Task: estimate the r²SCAN result for tetragonal GaIn5Rh4Ru2 in I4mm (uniaxial [110] strain of +3%, laterally clamped).
Answer: lowest optical phonon at the zone centre (negative if imaginary) 60.74 cm⁻¹

Q: What does r²SCAN give for Ba3Sc2Cu2O5S2 in I4/mmm (-2.25% uniaxial strain along [001])?
A: The mean transverse strain is 0.551 %.

Q: What does BEEF-vdW give for tetragonal Sn2AuInCu2 in P-4m2?
A: The energy of formation is 0.00 eV/atom.

Task: estimate the HSE06 result for chalcopyrite AgGaS2 in I-42d.
Answer: calculated band gap 2.23 eV
In experiments on AgGaS2 (I-42d), the band gap is 2.56 eV.

Q: What does PBEsol give for cubic InSc3O in Pm-3m?
A: The volume is 17.0 Å³/atom.

Q: What does SOGGA give for orthorhombic NbSi in Cmcm?
A: The energy of formation is -0.72 eV/atom.

Q: What does r²SCAN give for β-Y2Si2O7 in C2/m?
A: The energy of formation is -3.51 eV/atom.

Task: estimate the PBEsol result for Ga2Al2PAs3 in P3m1.
Answer: energy of formation -0.40 eV/atom

Q: What does r²SCAN give for tetragonal CaRb2Cl2I2 in I4/mmm?
A: The volume is 38.4 Å³/atom.

Q: What does PBEsol give for Mn2CSb in P63/mmc?
A: The net moment is 1.00 μB/atom.

Task: estimate the r²SCAN+D3(BJ) result for Sn2SSeTe2 in P3m1 (-2% biaxial strain in the (0001) plane).
Answer: density of states within about 0.2 eV of the Fermi level 0.244 states/eV per atom, energy relative to the unstrained cell 7.714 meV/atom and mean in-plane stress, positive in tension -2.113 GPa

Task: estimate the r²SCAN result for tetragonal RhIrNiW in I-4m2 (remark: without LO-TO splitting).
Answer: top optical phonon 232 cm-1

Q: What does optB88-vdW give for monoclinic SnLiBr3 in P2_1/m?
A: The energy of formation is -1.35 eV/atom.

Q: What does PBEsol give for tetragonal AuLaMgGe2 in I-4m2?
A: The phonon-limited resistivity at 300 K is 64.5 μΩ cm.

Q: What does optB86b-vdW give for Zr2PdNi3Al2 in P3m1?
A: The volume is 15.2 Å³/atom.

Q: What does rVV10 give for hexagonal bismuth selenoiodide in P6_3mc?
A: The hole mass (harmonic mean over directions) is 0.889 m_e, the shear modulus (Hill average) is 11.98 GPa, the Young's modulus (Hill average) is 30.97 GPa, the elastic constant C11 is 49.99 GPa and the elastic constant C12 is 21.17 GPa.